HfPt2S3Se3 (P3m1)
functional: vdW-DF-C09
heat of formation: -0.77 eV atom⁻¹

Mg4HgSe5 (I4/mmm)
functional: r²SCAN
heat of formation: -1.16 eV atom⁻¹

HfSnPtS6 (P3m1)
functional: r2SCAN+D3(BJ)
heat of formation: -0.99 eV atom⁻¹

BaLa2PbO6 (R-3)
functional: GGA-PBEsol
heat of formation: -2.55 eV atom⁻¹

Mg4CdSe2Te3 (R3m)
functional: HSE
remark: doubtful: it includes the strain energy of another functional's geometry
heat of formation: -1.05 eV atom⁻¹

TiWCo4Ag2 (P-4m2)
functional: GGA-PBEsol
heat of formation: 0.19 eV atom⁻¹

ZnSe (R-3m)
functional: RPA@r2SCAN
heat of formation: -0.75 eV atom⁻¹
expt.: ZnSe (F-43m): formation enthalpy = -163 kJ/mol

Ti2CrMo (P4/mmm)
functional: GGA-PBEsol
heat of formation: 0.03 eV atom⁻¹